Relaxed structures from a DFT study of Mo((CH3)3CN)2(N(CH3)2)2 adsorbed on Mo(321) precovered with 9.0 NH per nm²

They can include metastable forms and reference structures, such as a clean host or a free molecule. Learned potentials proposed many of the starting structures, and made any amorphous part.

A slab (C12H45Mo100N19), relaxed in rev-vdW-DF2 with the first 45 atoms held:
176
Lattice="13.6343 0 0 -5.9991 12.2436 0 0 0 30" pbc="T T F"
Mo 0 0 6
Mo 2.363 1.36 6
Mo 4.727 2.721 6
Mo 7.09 4.081 6
Mo 9.453 5.442 6
Mo -1.818 6.802 6
Mo 0.545 8.162 6
Mo 2.909 9.523 6
Mo 5.272 10.883 6
Mo 9.271 0.291 6.841
Mo 11.635 1.652 6.841
Mo 0.364 3.012 6.841
Mo 2.727 4.373 6.841
Mo 5.09 5.733 6.841
Mo 7.453 7.093 6.841
Mo -3.818 8.454 6.841
Mo -1.454 9.814 6.841
Mo 0.909 11.175 6.841
Mo 4.908 0.583 7.683
Mo 7.272 1.943 7.683
Mo 9.635 3.304 7.683
Mo -1.636 4.664 7.683
Mo 0.727 6.025 7.683
Mo 3.09 7.385 7.683
Mo 5.454 8.745 7.683
Mo 7.817 10.106 7.683
Mo -3.454 11.466 7.683
Mo 0.545 0.875 8.525
Mo 2.909 2.235 8.525
Mo 5.272 3.595 8.525
Mo 7.635 4.956 8.525
Mo 9.998 6.316 8.525
Mo -1.272 7.677 8.525
Mo 1.091 9.037 8.525
Mo 3.454 10.397 8.525
Mo 5.817 11.758 8.525
Mo 9.817 1.166 9.366
Mo 12.18 2.526 9.366
Mo 0.909 3.887 9.366
Mo 3.272 5.247 9.366
Mo 5.636 6.608 9.366
Mo 7.999 7.968 9.366
Mo -3.272 9.328 9.366
Mo -0.909 10.689 9.366
Mo 1.454 12.049 9.366
Mo 3.095 0.092 10.174
Mo 5.438 1.457 10.236
Mo 7.807 2.822 10.175
Mo 10.151 4.177 10.209
Mo -1.089 5.532 10.221
Mo 1.278 6.906 10.18
Mo 3.625 8.259 10.186
Mo 5.99 9.609 10.209
Mo -5.285 10.982 10.223
Mo 1.082 1.742 11.042
Mo 3.448 3.111 11.018
Mo 5.824 4.494 11.024
Mo 3.996 11.27 11.039
Mo 12.344 0.373 11.059
Mo 8.192 5.847 11.056
Mo -3.063 7.197 11.071
Mo -0.702 8.568 11.052
Mo 1.633 9.92 11.075
Mo 7.96 0.681 11.919
Mo 10.324 2.052 11.865
Mo -0.958 3.377 11.915
Mo 1.443 4.735 11.912
Mo 3.78 6.144 11.881
Mo 6.148 7.522 11.912
Mo 8.539 8.859 11.938
Mo -2.709 10.203 11.857
Mo -0.395 11.564 11.897
Mo 6.085 2.452 12.699
Mo -0.415 6.425 12.711
Mo 1.839 7.796 12.726
Mo -4.597 11.913 12.718
Mo 3.623 1.002 12.797
Mo 8.332 3.733 12.807
Mo 10.779 5.083 12.788
Mo 4.136 9.157 12.795
Mo 6.572 10.544 12.807
Mo 4.008 3.975 13.545
Mo -2.467 8.028 13.524
Mo 12.834 1.224 13.62
Mo 1.553 2.673 13.553
Mo 6.273 5.498 13.553
Mo 8.677 6.726 13.609
Mo 2.027 10.777 13.579
Mo 4.389 12.119 13.568
Mo -0.161 9.408 13.757
N -1.766 6.106 14.233
N 4.732 2.067 14.3
N 9.443 4.659 14.312
N 5.141 10.214 14.286
N 7.713 11.52 14.265
Mo 5.936 0.357 14.404
Mo 8.353 1.365 14.389
Mo 10.627 2.782 14.439
Mo -4.674 9.591 14.368
Mo -2.157 10.928 14.355
Mo 1.764 5.515 14.472
Mo 4.046 6.851 14.535
Mo -0.625 4.119 14.553
Mo 6.414 8.286 14.574
N 2.601 3.69 14.977
N 4.938 5.074 15.022
N 9.786 7.839 15.021
N 11.36 0.958 15.078
N 0.235 2.307 15.063
N 7.289 6.491 15.075
H 4.516 2.299 15.275
H 9.409 4.887 15.315
H -1.923 6.078 15.251
H 5.11 10.225 15.315
H 7.536 11.451 15.278
N 11.599 3.709 15.935
N 0.474 5.116 15.888
H 1.217 7.11 15.884
N 4.919 7.84 15.933
H 2.304 8.54 15.949
N 7.594 9.255 15.86
H 0.408 2.034 16.038
H 2.61 3.523 15.989
H 7.245 3.625 15.959
H 5.099 4.847 16.008
H 7.38 6.164 16.045
H 9.838 7.545 16.004
N 0.22 8.966 15.999
N -1.21 11.574 16.032
H 11.572 0.731 16.057
N 7.35 0.913 16.102
Mo 0.854 11.05 16.088
H -3.976 11.704 16.118
C 1.367 8.118 16.323
H 3.066 1.487 16.43
H -1.092 7.368 16.474
H -1.832 8.991 16.533
H 3.99 11.686 16.454
H 9.492 2.573 16.562
C -0.92 8.424 16.748
H 5.777 3.118 16.81
H 11.836 3.243 16.822
H 7.841 8.811 16.757
C 6.864 3.228 16.916
H 0.347 5.253 16.896
H 4.972 7.802 16.958
H -3.463 10.194 16.958
C -3.49 11.293 17.023
C 7.526 1.883 17.248
H 4.416 10.129 17.237
C -2.089 11.905 17.208
C 3.673 1.175 17.295
H 4.611 1.737 17.296
C 3.789 11.043 17.319
H 1.443 7.941 17.412
N 2.389 10.695 17.353
C 9.02 2.162 17.475
H 7.055 3.961 17.718
H 9.564 1.257 17.763
H -0.721 8.445 17.84
H -4.138 11.554 17.878
H 3.119 1.43 18.214
H 4.114 11.563 18.247
H 9.152 2.924 18.26
C -1.51 11.328 18.51
H 5.909 1.281 18.616
C 6.997 1.375 18.596
C 2.086 10.027 18.605
H -1.669 10.243 18.552
H -0.435 11.518 18.602
H 1.033 9.71 18.658
H 7.446 0.404 18.843
H 2.723 9.13 18.757
H 7.278 2.09 19.386
H -2.009 11.776 19.384
H 2.274 10.7 19.47

A slab (C12H45Mo100N19), relaxed in rev-vdW-DF2 with the first 45 atoms held:
176
Lattice="13.6343 0 0 -5.9991 12.2436 0 0 0 30" pbc="T T F"
Mo 0 0 6
Mo 2.363 1.36 6
Mo 4.727 2.721 6
Mo 7.09 4.081 6
Mo 9.453 5.442 6
Mo -1.818 6.802 6
Mo 0.545 8.162 6
Mo 2.909 9.523 6
Mo 5.272 10.883 6
Mo 9.271 0.291 6.841
Mo 11.635 1.652 6.841
Mo 0.364 3.012 6.841
Mo 2.727 4.373 6.841
Mo 5.09 5.733 6.841
Mo 7.453 7.093 6.841
Mo -3.818 8.454 6.841
Mo -1.454 9.814 6.841
Mo 0.909 11.175 6.841
Mo 4.908 0.583 7.683
Mo 7.272 1.943 7.683
Mo 9.635 3.304 7.683
Mo -1.636 4.664 7.683
Mo 0.727 6.025 7.683
Mo 3.09 7.385 7.683
Mo 5.454 8.745 7.683
Mo 7.817 10.106 7.683
Mo -3.454 11.466 7.683
Mo 0.545 0.875 8.525
Mo 2.909 2.235 8.525
Mo 5.272 3.595 8.525
Mo 7.635 4.956 8.525
Mo 9.998 6.316 8.525
Mo -1.272 7.677 8.525
Mo 1.091 9.037 8.525
Mo 3.454 10.397 8.525
Mo 5.817 11.758 8.525
Mo 9.817 1.166 9.366
Mo 12.18 2.526 9.366
Mo 0.909 3.887 9.366
Mo 3.272 5.247 9.366
Mo 5.636 6.608 9.366
Mo 7.999 7.968 9.366
Mo -3.272 9.328 9.366
Mo -0.909 10.689 9.366
Mo 1.454 12.049 9.366
Mo 3.088 0.106 10.204
Mo 5.442 1.469 10.19
Mo 7.809 2.834 10.188
Mo 10.193 4.186 10.202
Mo -1.084 5.54 10.19
Mo 1.269 6.92 10.203
Mo 3.643 8.268 10.205
Mo 6.005 9.626 10.208
Mo -5.269 10.989 10.214
Mo 12.375 0.408 11.021
Mo 1.1 1.775 11.037
Mo 3.462 3.132 11.023
Mo 5.831 4.508 11.017
Mo 8.2 5.865 11.03
Mo -3.062 7.2 11.039
Mo -0.701 8.565 11.049
Mo 4.033 11.296 10.99
Mo 1.676 9.951 11.057
Mo 7.994 0.699 11.899
Mo 10.388 2.036 11.888
Mo 1.463 4.77 11.909
Mo 3.815 6.125 11.942
Mo -0.381 11.576 11.948
Mo -0.92 3.403 11.954
Mo 6.177 7.478 11.956
Mo 8.543 8.84 11.957
Mo -2.728 10.194 11.958
Mo 6.006 2.426 12.739
Mo 8.415 3.759 12.677
Mo 3.657 1.047 12.77
Mo 10.75 5.039 12.77
Mo -0.57 6.372 12.811
Mo 1.838 7.823 12.761
Mo 4.212 9.23 12.786
Mo 6.578 10.576 12.764
Mo -4.698 11.933 12.764
Mo 10.518 0.015 13.509
Mo 4.027 4.003 13.548
Mo 2.296 10.892 13.469
Mo 12.872 1.356 13.555
Mo 1.603 2.654 13.574
Mo 6.412 5.354 13.563
Mo 8.803 6.672 13.592
Mo -2.484 8.07 13.572
Mo -0.083 9.441 13.563
Mo 8.316 1.699 14.177
Mo 6.005 0.105 14.396
Mo 1.686 5.52 14.397
Mo 4.06 6.905 14.429
Mo 6.459 8.256 14.424
Mo 8.849 9.604 14.423
Mo -2.406 10.97 14.42
Mo 10.711 2.925 14.591
N 4.061 0.656 14.825
N 6.391 2.046 14.838
Mo -0.727 4.088 14.834
N -0.261 6.093 14.836
N 2.125 7.453 14.843
N 6.922 10.19 14.825
N -4.328 11.542 14.834
N 4.535 8.828 14.867
N 11.434 0.974 15.038
N 2.612 3.752 14.995
N 4.976 5.113 15.003
N 7.346 6.477 15.019
N 9.738 7.826 15.037
N -1.489 9.171 15.018
N 0.949 10.611 14.997
N 0.267 2.271 15.099
H 3.741 1.327 15.534
H -0.462 6.869 15.471
H 1.782 8.118 15.548
H 6.56 10.874 15.497
H -4.668 12.222 15.524
H 5.965 2.647 15.554
H 4.199 9.508 15.56
H 11.717 0.828 16.018
H 0.338 1.847 16.035
H 2.689 3.533 15.992
H 4.993 4.911 16.012
H 7.37 6.25 16.02
H 9.803 7.583 16.032
H -1.493 8.971 16.027
H 0.965 10.357 15.992
H 7.943 3.935 16.123
H 9.343 4.98 16.432
H 8.088 1.555 16.617
N 9.748 2.903 16.565
C 8.841 4.058 16.755
H 9.691 0.803 16.919
C 9.082 1.695 17.1
N -0.324 4.428 17.098
H -1.469 6.22 17.193
H 0.315 6.448 17.281
H 1.183 2.953 17.416
H 7.204 11.336 17.417
Mo 11.63 3.229 17.51
H 1.737 4.659 17.509
C -0.531 5.803 17.587
C 0.912 3.96 17.75
H 8.547 4.141 17.817
H 5.451 11.319 17.774
N 12.301 1.612 17.872
H 8.891 1.799 18.185
C 6.453 11.454 18.213
H 1.102 0.723 18.548
H -0.579 5.808 18.689
C 12.58 0.593 18.875
H 0.799 3.941 18.851
H 9.278 6.113 18.94
N 11.036 4.04 18.97
H 6.614 10.653 18.952
H -2.735 6.754 19.311
C 0.386 0.777 19.383
H 10.565 0.552 19.702
C 10.06 6.169 19.712
H 0.499 1.751 19.881
C 11.598 0.702 20.049
H 8.518 3.894 19.98
C 10.525 4.756 20.116
H -5.36 12.228 20.104
H 11.666 1.7 20.506
H 9.651 6.704 20.582
C 9.339 3.969 20.707
H -1.132 5.413 20.781
H 5.825 12.186 20.813
H 9.65 2.953 20.984
C -1.995 4.857 21.175
H -1.653 3.855 21.47
H 8.957 4.479 21.605
H -2.365 5.38 22.07

A slab (H15Mo99N15), relaxed in rev-vdW-DF2 with the first 45 atoms held:
129
Lattice="13.6343 0 0 -5.9991 12.2436 0 0 0 30" pbc="T T F"
Mo 0 0 6
Mo 2.363 1.36 6
Mo 4.727 2.721 6
Mo 7.09 4.081 6
Mo 9.453 5.442 6
Mo -1.818 6.802 6
Mo 0.545 8.162 6
Mo 2.909 9.523 6
Mo 5.272 10.883 6
Mo 9.271 0.291 6.841
Mo 11.635 1.652 6.841
Mo 0.364 3.012 6.841
Mo 2.727 4.373 6.841
Mo 5.09 5.733 6.841
Mo 7.453 7.093 6.841
Mo -3.818 8.454 6.841
Mo -1.454 9.814 6.841
Mo 0.909 11.175 6.841
Mo 4.908 0.583 7.683
Mo 7.272 1.943 7.683
Mo 9.635 3.304 7.683
Mo -1.636 4.664 7.683
Mo 0.727 6.025 7.683
Mo 3.09 7.385 7.683
Mo 5.454 8.745 7.683
Mo 7.817 10.106 7.683
Mo -3.454 11.466 7.683
Mo 0.545 0.875 8.525
Mo 2.909 2.235 8.525
Mo 5.272 3.595 8.525
Mo 7.635 4.956 8.525
Mo 9.998 6.316 8.525
Mo -1.272 7.677 8.525
Mo 1.091 9.037 8.525
Mo 3.454 10.397 8.525
Mo 5.817 11.758 8.525
Mo 9.817 1.166 9.366
Mo 12.18 2.526 9.366
Mo 0.909 3.887 9.366
Mo 3.272 5.247 9.366
Mo 5.636 6.608 9.366
Mo 7.999 7.968 9.366
Mo -3.272 9.328 9.366
Mo -0.909 10.689 9.366
Mo 1.454 12.049 9.366
Mo 3.095 0.106 10.201
Mo 5.445 1.474 10.197
Mo 7.808 2.833 10.188
Mo 10.194 4.189 10.197
Mo -1.075 5.554 10.201
Mo 1.272 6.917 10.205
Mo 3.642 8.266 10.208
Mo 6.005 9.621 10.207
Mo -5.266 10.982 10.209
Mo 12.39 0.399 11.031
Mo 1.105 1.767 11.04
Mo 3.466 3.134 11.026
Mo 5.823 4.509 11.023
Mo 8.186 5.873 11.021
Mo -3.062 7.205 11.036
Mo 4.038 11.291 10.995
Mo -0.697 8.572 11.051
Mo 1.675 9.944 11.059
Mo 8.002 0.698 11.912
Mo 10.396 2.027 11.886
Mo 1.465 4.773 11.92
Mo 3.817 6.121 11.946
Mo -0.907 3.398 11.955
Mo 6.178 7.475 11.959
Mo 8.548 8.84 11.957
Mo -2.718 10.198 11.957
Mo -0.371 11.581 11.95
Mo 6.017 2.436 12.749
Mo 8.392 3.779 12.669
Mo 10.697 5.1 12.702
Mo 3.675 1.057 12.773
Mo -0.566 6.415 12.807
Mo 1.832 7.809 12.778
Mo 4.215 9.211 12.79
Mo 6.576 10.561 12.779
Mo -4.687 11.925 12.766
Mo 2.296 10.886 13.47
Mo 4.513 12.19 13.515
Mo 12.871 1.233 13.586
Mo 1.628 2.649 13.555
Mo 4.016 4.007 13.569
Mo 6.414 5.355 13.572
Mo 8.797 6.687 13.589
Mo -2.474 8.091 13.579
Mo -0.087 9.452 13.573
Mo 8.396 1.718 14.19
Mo 10.75 2.908 14.312
Mo 6.026 0.124 14.399
Mo 1.65 5.537 14.428
Mo 4.049 6.907 14.441
Mo 6.452 8.261 14.441
Mo 8.846 9.627 14.428
Mo -2.398 10.998 14.421
Mo -0.677 4.074 14.478
N 4.085 0.679 14.833
N -4.326 11.559 14.844
N 6.48 2.048 14.86
N -0.311 6.001 14.931
N 2.114 7.46 14.868
N 4.529 8.829 14.876
N 6.92 10.19 14.86
N 0.237 2.298 15.041
N 2.577 3.761 15.013
N 4.967 5.125 15.011
N 7.345 6.482 15.025
N 9.729 7.842 15.026
N -1.498 9.199 15.027
N 0.947 10.617 14.998
N 11.369 1.02 15.057
H 3.769 1.354 15.54
H -4.668 12.233 15.538
H 6.081 2.673 15.569
H -0.664 6.657 15.637
H 1.776 8.12 15.579
H 4.187 9.509 15.566
H 6.572 10.861 15.554
H 0.301 2.092 16.046
H 2.604 3.541 16.016
H 4.994 4.929 16.02
H 7.396 6.216 16.015
H 9.776 7.585 16.019
H -1.487 8.992 16.033
H 0.969 10.383 15.998
H 11.425 0.826 16.063
